Computed values

the gas-phase abstraction SiH2Cl2 + O → SiHCl2 + OH by PW6B95-D3(BJ)//ωB97X-D3(BJ) => enthalpy of reaction at 298 K -50.7 kJ mol⁻¹
the gas-phase reaction CH2CCCCH2 → CH2CCCCH + H by r2SCAN+rVV10//PBE0-D3(BJ) => reaction enthalpy at 298 K 331.8 kJ mol⁻¹
gas-phase reaction PdCp2 + H2O → PdCp(OH) + CpH by ωB97M-V//PBE0-D3(BJ) (remark: not checked against measurements; a ground state's spin is unsure) => reaction enthalpy at 298 K 130.4 kJ mol⁻¹, ΔrG (298 K, 1 bar) 120 kJ mol⁻¹, ΔrG (500 K, 1 bar) 111 kJ mol⁻¹, ΔrG (700 K, 1 bar) 103 kJ mol⁻¹
gas-phase reaction Al(Me-amd)(CH3)2 → Al(CH3NC(CH3)NCH2)(CH3)2 + H, Me-amd: N,N'-dimethylacetamidinate by ωB97M-V//PBE0-D3(BJ) (remark: not checked against measurements) => reaction enthalpy at 298 K 364.6 kJ mol⁻¹
gas-phase reaction AsH2Cl → AsH + HCl by CCSD(T)//PBE0-D3(BJ) (remark: not checked against measurements) => reaction enthalpy at 298 K 158.2 kJ mol⁻¹
gas-phase reaction BMe2(nPr) → BHMe2 + propene by r2SCAN-D4//PBE0-D3(BJ) (remark: not checked against measurements) => reaction enthalpy at 298 K 130.1 kJ mol⁻¹
gas-phase reaction Mo(acac)3 → Mo(CH3C(O)CHC(CH2)O)(acac)2 + H, acac: acetylacetonate by r2SCAN-D4//PBE0-D3(BJ) (remark: not checked against measurements) => reaction enthalpy at 298 K 328.4 kJ mol⁻¹
gas-phase reaction Si(NHtBu)4 → Si(NH2)(NHtBu)3 + Me2C=CH2 by ωB97M-V//PBE0-D3(BJ) (remark: not checked against measurements) => reaction enthalpy at 298 K 64.5 kJ mol⁻¹, ΔrG (298 K, 1 bar) 3 kJ mol⁻¹, ΔrG (500 K, 1 bar) -41 kJ mol⁻¹, ΔrG (700 K, 1 bar) -85 kJ mol⁻¹
the gas-phase abstraction In(CH3)3 + OH → In(CH2)(CH3)2 + H2O by CCSD(T)//ωB97X-D3(BJ) => enthalpy of reaction at 298 K -77.3 kJ mol⁻¹
gas-phase reaction Mg(NiPr2)2 → Mg(NHiPr)(NiPr2) + propene by PBE0-D3(BJ) (remark: not checked against measurements) => reaction enthalpy at 298 K 89.1 kJ mol⁻¹, entropy change of the reaction at 298 K and 1 bar 202 J/(mol K)
gas-phase reaction cyclo[CH2CH2CH2CH2CH2CH2CHCH] → cyclo[CH2CH2CH2CH2CHCHCHCH] + H2 by r2SCAN+rVV10//PBE0-D3(BJ) (remark: not checked against measurements) => reaction enthalpy at 298 K 89.4 kJ mol⁻¹
the gas-phase reaction NbF3 → NbF2 + F by ωB97M(2)//PBE0-D3(BJ) (remark: not checked against measurements; a ground state's spin is unsure) => reaction enthalpy at 298 K 547.6 kJ mol⁻¹
gas-phase ligand-exchange reaction MoO2F2 + BH3 → MoH(O)2F + BH2F by PW6B95-D3(BJ)//ωB97X-D3(BJ) (remark: not checked against measurements) => enthalpy of reaction at 298 K -27.8 kJ mol⁻¹
addition channel of the gas-phase MoO2Cl2 + H2O reaction leading to MoO(OH)2Cl2 by PBE0-D3(BJ)//ωB97X-D3(BJ) (remark: not checked against measurements) => enthalpy of reaction at 298 K 0.8 kJ mol⁻¹
the gas-phase abstraction TaBr5 + H → TaBr4 + HBr by r2SCAN-D4//ωB97X-D3(BJ) (remark: the same calculation in ωB97M-V missed its lab check on transition metals' reaction enthalpies; strong spin-orbit coupling is left out) => enthalpy of reaction at 298 K -79.7 kJ mol⁻¹
gas-phase reaction Zn(OiPr)2 + H2O → Zn(OH)(OiPr) + iPrOH by PBE0-D3(BJ) (remark: not checked against measurements) => reaction enthalpy at 298 K 1.5 kJ mol⁻¹, entropy change of the reaction at 298 K and 1 bar 42 J/(mol K)
gas-phase reaction Ge(OtBu)4 + HF → GeF(OtBu)3 + tBuOH by r2SCAN-D4//PBE0-D3(BJ) (remark: not checked against measurements) => reaction enthalpy at 298 K -27.3 kJ mol⁻¹
the gas-phase reaction PtF6 → PtF5 + F by ωB97M(2)//PBE0-D3(BJ) (remark: not checked against measurements; spin-orbit coupling is treated only roughly) => reaction enthalpy at 298 K 201.2 kJ mol⁻¹
gas-phase reaction SrCp2 + HF → SrCpF + CpH by CCSD(T)//PBE0-D3(BJ) (remark: not checked against measurements) => reaction enthalpy at 298 K 8.8 kJ mol⁻¹
gas-phase ligand exchange between Ni(CH2CHCH2)Cp and BH3 to form NiHCp and BH2CH2CHCH2 by CCSD(T)//ωB97X-D3(BJ) (remark: not checked against measurements; a large T1 diagnostic) => enthalpy of reaction at 298 K 148.9 kJ mol⁻¹
gas-phase reaction Al(CH3CH(CH3)O)(CH3)2 + Si(NH2)4 → Al(NHSi(NH2)3)(CH3CH(CH3)O)(CH3) + CH4, second reactant: a molecular model of an amino group; surface modeled: silicon nitride by r2SCAN-D4//ωB97X-D3(BJ) (remark: not checked against measurements; the new group bends back onto the metal, which a surface may not allow) => enthalpy of reaction at 298 K -161.6 kJ mol⁻¹
gas-phase reaction AlCp → Al + Cp by r2SCAN+rVV10//PBE0-D3(BJ) (remark: not checked against measurements) => reaction enthalpy at 298 K 386.3 kJ mol⁻¹
the gas-phase silylation SiHCl3 + Si2H6 → SiH3SiCl3 + SiH4 by PW6B95-D3(BJ)//ωB97X-D3(BJ) (remark: not checked against measurements) => enthalpy of reaction at 298 K -3.6 kJ mol⁻¹
the gas-phase reaction Zr(NEtMe)(OMe)3 → Zr(NHMe)(OMe)3 + C2H4 by CCSD(T)//PBE0-D3(BJ) (remark: not checked against measurements) => reaction enthalpy at 298 K 83.8 kJ mol⁻¹